Computed values

C-type lutetium pyrosilicate, element: O / r2SCAN, with a core hole / average O 1s core-electron binding energy (CEBE) in the core-hole approach: 528.76 eV / largest O 1s core-level shift between any two sites: 0.86 eV
orthorhombic bismuth niobate / r2SCAN's bands fitted to HSE06's (with spin-orbit coupling) / E_CBM − E_VBM of the bands used (HSE06+SOC): 4.11 eV
cubic Na3GeTaSi3O12 [Ia-3, No. 206] / r²SCAN / net spin moment: 0.00 μB/atom
orthorhombic CuMg2CoN2 [Pmmm, No. 47] / r²SCAN / volume: 12.3 Å³/atom
orthorhombic distrontium silicide, temperature: 900, carriers: electrons, doping: 19 / r2SCAN's bands with HSE06's correction to the gap (with spin-orbit coupling) / calculated fundamental gap including spin–orbit effects: 0.81 eV
Fe6Ti4O15 [P-1] / r2SCAN+U / net spin moment: 0.00 μB/atom
orthorhombic Ca3Cr2O7 [Cmc21, No. 36] / r2SCAN+U / bulk modulus B0: 164 GPa
monoclinic ordered CuGaSe0.5S1.5 [C2, No. 5], temperature: 900, bands: hse06, carriers: holes, doping: 19 / AMSET without the carriers' screening of phonons (r2SCAN's bands fitted to HSE06's, without spin-orbit coupling) / AMSET hole drift mobility at T = 900 K: 11 cm² V⁻¹ s⁻¹ / hole mobility μh at 900 K along the second-highest-mobility axis (AMSET): 11 cm² V⁻¹ s⁻¹ / relative contribution of polar optical phonons to hole scattering in the pure crystal at 900 K: 96 % / polar optical phonon scattering rate of holes in the pure crystal at 900 K: 159.7 per ps / hole mobility at p = 10¹⁹ cm⁻³ and 900 K (AMSET): 9 cm² V⁻¹ s⁻¹ / hole conductivity σp from AMSET (10¹⁹ holes/cm³, 900 K): 15 S/cm
orthorhombic EuRuB4 [Pbam, No. 55] / r²SCAN / net spin moment: 1.04 μB/atom
D022 HfAl3 [I4/mmm] / r²SCAN / r2SCAN product λ⟨ω²⟩ of EPC constant and mean square phonon frequency: 173 meV² / ω_log (r2SCAN): 23.8 meV / clean-limit depairing current density: 0.00 MA/cm²
tetragonal Ca2AuIn [P4/mmm, No. 123] / r²SCAN / calculated band-gap energy: 0.00 eV
hexagonal SrYSi4N7 [P63mc, No. 186] / r²SCAN / net spin moment: 0.00 μB/atom